DFT results

When polar orthorhombic (Pca21) HfO<sub>2</sub> with Y on 6.25% of the cation sites and compensating vacancies on 1.56% of the O sites (film orientation (111), 0% biaxial strain, Hf<sub>30</sub>Y<sub>2</sub>O<sub>63</sub> simulation cell, one quasi-random structure) is calculated with PBEsol (remark: not checked against measurements), the lattice constant a is 5.236 Å, the lattice constant b is 5.034 Å and the lattice constant c is 5.077 Å.
When C<sub>2</sub>H<sub>6</sub>(a) → C<sub>2</sub>H<sub>5</sub>(a) + H(a) on the (110) face of CsCl-prototype RuSi terminated by both Ru and Si is calculated with RPBE//rev-vdW-DF2 (remark: the reactant is unbound in this method, so this means little), the activation barrier from the adsorbed reactant is 1.27 eV.
When Hf<sub>Si</sub> in α-trisilicon tetranitride (substituting at Wyckoff site 6c with 4 N around it at a mean 1.74 Å, best-case growth environment for doping, Hf at -2.99 eV and Si at -1.6 eV versus their elemental reservoirs) is calculated with r²SCAN with HSE06 band edges (remark: not converged with the cell's size; not checked against measurements), the formation energy with Fermi level at valence band top (charge 0) is 1.64 eV, the formation energy with Fermi level at valence band top (charge -1) is 6.95 eV, the formation energy with Fermi level at valence band top (charge -2) is 12.60 eV and the formation energy with Fermi level in mid gap is 1.64 eV.
We ran rev-vdW-DF2//r²SCAN+rVV10 on the reaction Ga* + 3 F* + Al(CH3)3(g) → GaF2(CH3)(g) + AlF(CH3)2(g) at the added Ga atom (originally bonded to 6 F) on GaF3(01-12) with one added GaF3 unit (2.01 nm² cell) (remark: r2SCAN+rVV10 missed its lab check on which materials etch) and found that its overall reaction energy per atom removed is 0.52 eV.